Compound, Symmetry, Method, Remark, Hole mass (harmonic mean over directions) [m_e]
ZnB2GeO6, R-3, PBEsol, doubtful, 1.914